DFT results

* Mo3CB2 (Amm2, No. 38): PET-OMAD-S (machine-learned potential) bulk modulus 280 GPa
* yttrium scandium nitride YSc2N3 (P-3m1, No. 164): PBE bulk modulus 182 GPa
* Al3PAsSb (P3m1, No. 156): PET-OMat-S (machine-learned potential) bulk modulus 62 GPa
* ErHf2Zr (Pmm2): SevenNet-0 (machine-learned potential) bulk modulus 85 GPa
* WS3 (Pm-3m): AM05 bulk modulus 103 GPa
* Hf3Zr2Si4N (R3m, No. 160): SevenNet-l3i5 (machine-learned potential) (remark: doubtful: it relaxed to a cell whose proportions differ from the given one's by over 8%) bulk modulus 155 GPa
* lithium silver hydride LiAgH2 (I4_1/amd, No. 141): PET-MAD-S 1.6 (machine-learned potential) (remark: doubtful: it relaxed to a cell whose proportions differ from the given one's by over 8%) bulk modulus 48 GPa
* fluorite-type PtSn2 (Fm-3m, No. 225): MACE-MPA-0 (machine-learned potential) bulk modulus 84 GPa
* TiNbCo4Al2 (P-4m2): PET-OMat-S (machine-learned potential) bulk modulus 176 GPa
* hafnium tantalum carbide HfTa5C6 (P-3m1, No. 164): PET-OMat-S (machine-learned potential) bulk modulus 298 GPa
* LuInGa2O6 (P-3m1): MACE-MPA-0 (machine-learned potential) bulk modulus 167 GPa
* gallium aluminum arsenide GaAl2As3 (P3m1, No. 156), on the lattice of GaAl2P3: PET-MAD-S 1.6 (machine-learned potential) bulk modulus 111 GPa
* ordered RuGe0.5Si0.5 (Pmn2_1, No. 31): PET-OMat-S (machine-learned potential) bulk modulus 195 GPa
* Ir-Cu-Al compound IrCuAl2 (P4/mmm, No. 123): PBEsol bulk modulus 181 GPa
* chalcopyrite CdSnAs2: r2SCAN bulk modulus 55 GPa
* Co-Ni-Cu compound CoNi2Cu2 (R3m, No. 160): PET-OMat-S (machine-learned potential) bulk modulus 178 GPa